Calculated properties

Compound; Symmetry; Theory; Bulk elastic modulus [GPa]
AuPtIrTi; Pmmm, #47; DFT-HSE06; 254